DFT results

gaseous TeMe(OtBu) (name: (tert-butoxo)(methyl)tellurium) was studied in ωB97X-D3(BJ), where its Te-C distance (center to ligand) equals 2.115 Å, its Te-O distance equals 1.954 Å and its C-Te-O angle equals 96 degrees.